Relaxed structures from a DFT study of SiH3CH3 adsorbed on Ni/Si-terminated NiSi(111) precovered with 2.6 Si per nm²

They can include metastable forms and reference structures, such as a clean host or a free molecule. Learned potentials proposed many of the starting structures, and made any amorphous part.

A slab (CH6Ni42Si52), relaxed in rev-vdW-DF2 with the first 51 atoms held:
101
Lattice="12.2077 0 0 -3.6401 9.4845 0 0 0 27.5" pbc="T T F"
Si 10.925 0.632 6
Si 5.643 3.794 6
Si 0.36 6.955 6
Ni 10.224 2.833 6.214
Ni 4.942 5.995 6.214
Ni -0.341 9.156 6.214
Si 5.426 0.475 6.349
Si 0.144 3.637 6.349
Si 7.069 6.798 6.349
Si 1.746 1.488 6.425
Si 8.671 4.65 6.425
Si 3.389 7.811 6.425
Ni 3.874 2.291 6.56
Ni -1.409 5.453 6.56
Ni 5.516 8.614 6.56
Si 8.455 1.331 6.774
Si 3.172 4.492 6.774
Si -2.11 7.654 6.774
Ni 6.365 2.25 7.511
Ni 1.083 5.412 7.511
Ni 8.008 8.573 7.511
Ni -0.119 1.743 7.78
Ni 6.806 4.905 7.78
Ni 1.523 8.066 7.78
Si 9.998 2.662 8.517
Si 4.716 5.824 8.517
Si -0.567 8.985 8.517
Ni 2.372 1.702 8.731
Ni 9.297 4.863 8.731
Ni 4.015 8.025 8.731
Si 6.102 0.357 8.942
Si 4.499 2.505 8.866
Si 0.82 3.518 8.942
Si -0.783 5.667 8.866
Si 7.745 6.68 8.942
Si 6.142 8.828 8.866
Ni 8.229 1.16 9.077
Ni 2.947 4.321 9.077
Ni -2.336 7.483 9.077
Si 0.603 0.2 9.291
Si 7.528 3.361 9.291
Si 2.246 6.522 9.291
Ni 10.721 1.119 10.028
Ni 5.438 4.28 10.028
Ni 0.156 7.441 10.028
Ni 4.236 0.612 10.296
Ni -1.046 3.773 10.296
Ni 5.879 6.934 10.296
Si 2.147 1.531 11.033
Si 9.072 4.692 11.033
Si 3.789 7.854 11.033
Ni 6.741 0.563 11.229
Ni 1.458 3.725 11.231
Ni 8.385 6.887 11.227
Si 8.873 1.349 11.43
Si 5.189 2.381 11.435
Si 3.589 4.513 11.423
Si -0.094 5.543 11.437
Si -1.691 7.675 11.432
Si 6.832 8.703 11.436
Ni 0.386 0.017 11.608
Ni 7.312 3.179 11.607
Ni 2.029 6.342 11.61
Si -0.311 2.229 11.795
Si 6.617 5.391 11.791
Si 1.33 8.553 11.796
Ni 4.506 6.306 12.547
Ni 9.786 3.145 12.551
Ni -0.782 9.473 12.558
Ni 3.332 2.551 12.813
Ni -1.951 5.71 12.809
Ni 4.974 8.87 12.809
Si 8.195 6.644 13.549
Si 6.56 0.323 13.553
Si 1.274 3.488 13.553
Ni 5.728 2.453 13.716
Ni 0.444 5.615 13.722
Ni 7.366 8.775 13.721
Si 9.6 1.177 14.025
Ni -0.432 1.802 13.993
Si 7.887 2.916 13.988
Si 4.317 4.341 14.004
Ni 6.489 4.965 13.988
Si 2.605 6.078 13.992
Si -0.963 7.499 14.026
Ni 1.211 8.125 13.994
Si -2.684 9.224 13.994
Si 4.204 0.848 14.339
Si -1.086 4.012 14.338
Si 5.837 7.175 14.338
Si 2.03 1.66 14.879
Si 8.952 4.837 14.903
Si 3.669 8.001 14.912
H 6.283 2.279 16.709
H 3.594 3.781 16.808
H 5.477 5.117 17.524
C 5.816 2.354 17.703
Si 4.71 3.866 17.808
H 5.24 1.433 17.875
H 6.617 2.404 18.455
H 4.098 3.977 19.166

A slab (CH6Ni42Si52), relaxed in rev-vdW-DF2 with the first 51 atoms held:
101
Lattice="12.2077 0 0 -3.6401 9.4845 0 0 0 27.5" pbc="T T F"
Si 10.925 0.632 6
Si 5.643 3.794 6
Si 0.36 6.955 6
Ni 10.224 2.833 6.214
Ni 4.942 5.995 6.214
Ni -0.341 9.156 6.214
Si 5.426 0.475 6.349
Si 0.144 3.637 6.349
Si 7.069 6.798 6.349
Si 1.746 1.488 6.425
Si 8.671 4.65 6.425
Si 3.389 7.811 6.425
Ni 3.874 2.291 6.56
Ni -1.409 5.453 6.56
Ni 5.516 8.614 6.56
Si 8.455 1.331 6.774
Si 3.172 4.492 6.774
Si -2.11 7.654 6.774
Ni 6.365 2.25 7.511
Ni 1.083 5.412 7.511
Ni 8.008 8.573 7.511
Ni -0.119 1.743 7.78
Ni 6.806 4.905 7.78
Ni 1.523 8.066 7.78
Si 9.998 2.662 8.517
Si 4.716 5.824 8.517
Si -0.567 8.985 8.517
Ni 2.372 1.702 8.731
Ni 9.297 4.863 8.731
Ni 4.015 8.025 8.731
Si 6.102 0.357 8.942
Si 4.499 2.505 8.866
Si 0.82 3.518 8.942
Si -0.783 5.667 8.866
Si 7.745 6.68 8.942
Si 6.142 8.828 8.866
Ni 8.229 1.16 9.077
Ni 2.947 4.321 9.077
Ni -2.336 7.483 9.077
Si 0.603 0.2 9.291
Si 7.528 3.361 9.291
Si 2.246 6.522 9.291
Ni 10.721 1.119 10.028
Ni 5.438 4.28 10.028
Ni 0.156 7.441 10.028
Ni 4.236 0.612 10.296
Ni -1.046 3.773 10.296
Ni 5.879 6.934 10.296
Si 2.147 1.531 11.033
Si 9.072 4.692 11.033
Si 3.789 7.854 11.033
Ni 6.742 0.563 11.228
Ni 1.459 3.725 11.229
Ni 8.385 6.887 11.227
Si 8.874 1.349 11.431
Si 5.191 2.381 11.436
Si 3.591 4.511 11.427
Si -0.093 5.543 11.433
Si -1.691 7.677 11.432
Si 6.832 8.703 11.436
Ni 0.386 0.019 11.61
Ni 7.313 3.179 11.609
Ni 2.03 6.341 11.607
Si -0.311 2.23 11.793
Si 6.616 5.39 11.793
Si 1.33 8.553 11.794
Ni 4.506 6.306 12.547
Ni 9.785 3.146 12.553
Ni -0.783 9.474 12.563
Ni 3.335 2.548 12.81
Ni -1.948 5.708 12.807
Ni 4.976 8.869 12.81
Si 6.56 0.321 13.55
Si 1.277 3.485 13.548
Si 8.198 6.642 13.548
Ni 5.73 2.451 13.721
Ni 0.447 5.612 13.717
Ni 7.367 8.772 13.721
Si 9.603 1.175 14.024
Ni -0.428 1.796 13.989
Si 7.888 2.909 13.996
Si 4.321 4.338 14.016
Ni 6.494 4.961 13.991
Si 2.607 6.071 13.984
Si -0.961 7.496 14.021
Ni 1.212 8.123 13.992
Si -2.684 9.218 13.998
Si 4.208 0.848 14.347
Si -1.078 4.007 14.337
Si 5.839 7.169 14.339
Si 2.033 1.657 14.874
Si 8.962 4.832 14.894
Si 3.669 7.993 14.903
H 2.676 4.587 16.848
H 0.575 6.83 16.948
H 0.42 3.783 17.192
Si 1.49 4.662 17.76
C 0.886 6.431 17.925
H 1.681 7.08 18.321
H 0.026 6.488 18.607
H 1.894 4.107 19.087

A slab (CH6Ni42Si52), relaxed in rev-vdW-DF2 with the first 51 atoms held:
101
Lattice="12.2077 0 0 -3.6401 9.4845 0 0 0 27.5" pbc="T T F"
Si 10.925 0.632 6
Si 5.643 3.794 6
Si 0.36 6.955 6
Ni 10.224 2.833 6.214
Ni 4.942 5.995 6.214
Ni -0.341 9.156 6.214
Si 5.426 0.475 6.349
Si 0.144 3.637 6.349
Si 7.069 6.798 6.349
Si 1.746 1.488 6.425
Si 8.671 4.65 6.425
Si 3.389 7.811 6.425
Ni 3.874 2.291 6.56
Ni -1.409 5.453 6.56
Ni 5.516 8.614 6.56
Si 8.455 1.331 6.774
Si 3.172 4.492 6.774
Si -2.11 7.654 6.774
Ni 6.365 2.25 7.511
Ni 1.083 5.412 7.511
Ni 8.008 8.573 7.511
Ni -0.119 1.743 7.78
Ni 6.806 4.905 7.78
Ni 1.523 8.066 7.78
Si 9.998 2.662 8.517
Si 4.716 5.824 8.517
Si -0.567 8.985 8.517
Ni 2.372 1.702 8.731
Ni 9.297 4.863 8.731
Ni 4.015 8.025 8.731
Si 6.102 0.357 8.942
Si 4.499 2.505 8.866
Si 0.82 3.518 8.942
Si -0.783 5.667 8.866
Si 7.745 6.68 8.942
Si 6.142 8.828 8.866
Ni 8.229 1.16 9.077
Ni 2.947 4.321 9.077
Ni -2.336 7.483 9.077
Si 0.603 0.2 9.291
Si 7.528 3.361 9.291
Si 2.246 6.522 9.291
Ni 10.721 1.119 10.028
Ni 5.438 4.28 10.028
Ni 0.156 7.441 10.028
Ni 4.236 0.612 10.296
Ni -1.046 3.773 10.296
Ni 5.879 6.934 10.296
Si 2.147 1.531 11.033
Si 9.072 4.692 11.033
Si 3.789 7.854 11.033
Ni 6.741 0.563 11.229
Ni 1.458 3.725 11.231
Ni 8.385 6.887 11.228
Si 8.873 1.349 11.43
Si 5.189 2.381 11.434
Si 3.589 4.513 11.423
Si -0.094 5.543 11.437
Si -1.691 7.675 11.432
Si 6.832 8.703 11.436
Ni 0.386 0.017 11.608
Ni 7.312 3.179 11.607
Ni 2.029 6.342 11.61
Si -0.311 2.229 11.795
Si 6.617 5.391 11.791
Si 1.33 8.553 11.796
Ni 4.505 6.306 12.548
Ni 9.786 3.145 12.551
Ni -0.783 9.473 12.558
Ni 3.332 2.551 12.813
Ni -1.951 5.71 12.809
Ni 4.974 8.87 12.809
Si 8.195 6.644 13.549
Si 6.561 0.323 13.553
Si 1.274 3.488 13.553
Ni 5.728 2.453 13.716
Ni 0.444 5.615 13.722
Ni 7.366 8.775 13.721
Si 9.6 1.177 14.025
Ni -0.432 1.802 13.993
Si 7.887 2.916 13.989
Si 4.317 4.34 14.004
Ni 6.489 4.965 13.988
Si 2.605 6.078 13.992
Si -0.963 7.499 14.026
Ni 1.211 8.125 13.994
Si -2.684 9.224 13.994
Si 4.203 0.848 14.338
Si -1.086 4.012 14.338
Si 5.837 7.175 14.339
Si 2.03 1.66 14.879
Si 8.952 4.837 14.903
Si 3.669 8 14.911
H 6.29 2.243 16.707
H 3.619 3.773 16.81
H 5.515 5.088 17.527
C 5.825 2.321 17.702
Si 4.735 3.845 17.81
H 5.24 1.406 17.875
H 6.628 2.363 18.453
H 4.124 3.96 19.169

A slab (CH6Ni42Si52), relaxed in rev-vdW-DF2 with the first 51 atoms held:
101
Lattice="12.2077 0 0 -3.6401 9.4845 0 0 0 27.5" pbc="T T F"
Si 10.925 0.632 6
Si 5.643 3.794 6
Si 0.36 6.955 6
Ni 10.224 2.833 6.214
Ni 4.942 5.995 6.214
Ni -0.341 9.156 6.214
Si 5.426 0.475 6.349
Si 0.144 3.637 6.349
Si 7.069 6.798 6.349
Si 1.746 1.488 6.425
Si 8.671 4.65 6.425
Si 3.389 7.811 6.425
Ni 3.874 2.291 6.56
Ni -1.409 5.453 6.56
Ni 5.516 8.614 6.56
Si 8.455 1.331 6.774
Si 3.172 4.492 6.774
Si -2.11 7.654 6.774
Ni 6.365 2.25 7.511
Ni 1.083 5.412 7.511
Ni 8.008 8.573 7.511
Ni -0.119 1.743 7.78
Ni 6.806 4.905 7.78
Ni 1.523 8.066 7.78
Si 9.998 2.662 8.517
Si 4.716 5.824 8.517
Si -0.567 8.985 8.517
Ni 2.372 1.702 8.731
Ni 9.297 4.863 8.731
Ni 4.015 8.025 8.731
Si 6.102 0.357 8.942
Si 4.499 2.505 8.866
Si 0.82 3.518 8.942
Si -0.783 5.667 8.866
Si 7.745 6.68 8.942
Si 6.142 8.828 8.866
Ni 8.229 1.16 9.077
Ni 2.947 4.321 9.077
Ni -2.336 7.483 9.077
Si 0.603 0.2 9.291
Si 7.528 3.361 9.291
Si 2.246 6.522 9.291
Ni 10.721 1.119 10.028
Ni 5.438 4.28 10.028
Ni 0.156 7.441 10.028
Ni 4.236 0.612 10.296
Ni -1.046 3.773 10.296
Ni 5.879 6.934 10.296
Si 2.147 1.531 11.033
Si 9.072 4.692 11.033
Si 3.789 7.854 11.033
Ni 6.743 0.564 11.227
Ni 1.46 3.725 11.228
Ni 8.384 6.887 11.229
Si 8.875 1.354 11.432
Si 5.19 2.38 11.436
Si 3.592 4.511 11.431
Si -0.092 5.542 11.436
Si -1.692 7.672 11.427
Si 6.832 8.705 11.433
Ni 0.387 0.018 11.607
Ni 7.311 3.18 11.61
Ni 2.031 6.34 11.609
Si -0.313 2.23 11.794
Si 6.614 5.392 11.793
Si 1.333 8.552 11.793
Ni -0.776 9.468 12.547
Ni 9.783 3.151 12.563
Ni 4.503 6.307 12.553
Ni 3.333 2.546 12.81
Ni -1.947 5.71 12.81
Ni 4.977 8.87 12.807
Si 6.556 0.319 13.548
Si 1.278 3.482 13.55
Si 8.202 6.647 13.548
Ni 5.724 2.449 13.721
Ni 0.447 5.612 13.721
Ni 7.372 8.774 13.716
Si 9.604 1.173 14.021
Ni -0.43 1.8 13.991
Si 7.882 2.895 13.997
Si 4.321 4.337 14.024
Ni 6.497 4.957 13.989
Si 2.606 6.07 13.996
Si -0.962 7.499 14.016
Ni 1.212 8.123 13.991
Si -2.676 9.233 13.983
Si 4.197 0.846 14.339
Si -1.074 4.009 14.347
Si 5.847 7.169 14.338
Si 2.027 1.67 14.902
Si 8.958 4.819 14.873
Si 3.679 7.993 14.894
H -2.585 7.718 16.836
H 11.232 0.547 16.923
H 7.341 6.996 17.196
Si 8.443 7.843 17.751
C 11.542 0.149 17.901
H 0.156 0.776 18.279
H 10.693 0.244 18.593
H 8.833 7.288 19.082

A slab (CH6Ni42Si52), relaxed in rev-vdW-DF2 with the first 51 atoms held:
101
Lattice="12.2077 0 0 -3.6401 9.4845 0 0 0 27.5" pbc="T T F"
Si 10.925 0.632 6
Si 5.643 3.794 6
Si 0.36 6.955 6
Ni 10.224 2.833 6.214
Ni 4.942 5.995 6.214
Ni -0.341 9.156 6.214
Si 5.426 0.475 6.349
Si 0.144 3.637 6.349
Si 7.069 6.798 6.349
Si 1.746 1.488 6.425
Si 8.671 4.65 6.425
Si 3.389 7.811 6.425
Ni 3.874 2.291 6.56
Ni -1.409 5.453 6.56
Ni 5.516 8.614 6.56
Si 8.455 1.331 6.774
Si 3.172 4.492 6.774
Si -2.11 7.654 6.774
Ni 6.365 2.25 7.511
Ni 1.083 5.412 7.511
Ni 8.008 8.573 7.511
Ni -0.119 1.743 7.78
Ni 6.806 4.905 7.78
Ni 1.523 8.066 7.78
Si 9.998 2.662 8.517
Si 4.716 5.824 8.517
Si -0.567 8.985 8.517
Ni 2.372 1.702 8.731
Ni 9.297 4.863 8.731
Ni 4.015 8.025 8.731
Si 6.102 0.357 8.942
Si 4.499 2.505 8.866
Si 0.82 3.518 8.942
Si -0.783 5.667 8.866
Si 7.745 6.68 8.942
Si 6.142 8.828 8.866
Ni 8.229 1.16 9.077
Ni 2.947 4.321 9.077
Ni -2.336 7.483 9.077
Si 0.603 0.2 9.291
Si 7.528 3.361 9.291
Si 2.246 6.522 9.291
Ni 10.721 1.119 10.028
Ni 5.438 4.28 10.028
Ni 0.156 7.441 10.028
Ni 4.236 0.612 10.296
Ni -1.046 3.773 10.296
Ni 5.879 6.934 10.296
Si 2.147 1.531 11.033
Si 9.072 4.692 11.033
Si 3.789 7.854 11.033
Ni 6.743 0.564 11.228
Ni 1.459 3.725 11.229
Ni 8.383 6.887 11.23
Si 8.875 1.352 11.431
Si 5.19 2.381 11.436
Si 3.591 4.511 11.43
Si -0.093 5.542 11.434
Si -1.693 7.674 11.425
Si 6.832 8.704 11.437
Ni 0.387 0.019 11.61
Ni 7.312 3.179 11.608
Ni 2.03 6.341 11.607
Si -0.311 2.23 11.796
Si 6.614 5.39 11.794
Si 1.334 8.553 11.79
Ni -0.778 9.468 12.549
Ni 9.784 3.149 12.557
Ni 4.503 6.307 12.551
Ni 3.332 2.549 12.808
Ni -1.951 5.712 12.81
Ni 4.975 8.872 12.809
Si 6.554 0.323 13.551
Si 1.277 3.485 13.553
Si 8.199 6.649 13.553
Ni 5.725 2.454 13.72
Ni 0.445 5.616 13.715
Ni 7.37 8.777 13.721
Si 9.602 1.177 14.025
Ni -0.432 1.803 13.994
Si 7.883 2.906 13.995
Si 4.316 4.34 14.025
Ni 6.492 4.965 13.993
Si 2.604 6.079 13.988
Si -0.966 7.501 14.008
Ni 1.206 8.128 13.986
Si -2.678 9.239 13.995
Si 4.196 0.854 14.336
Si -1.08 4.012 14.339
Si 5.84 7.174 14.338
Si 2.028 1.677 14.909
Si 8.956 4.828 14.888
Si 3.67 7.999 14.904
H 1.166 5.304 16.687
H -1.453 6.907 16.955
H 0.523 8.211 17.448
C 0.803 5.449 17.716
Si -0.252 6.997 17.849
H 0.226 4.556 17.998
H 1.677 5.516 18.38
H -0.732 7.182 19.252
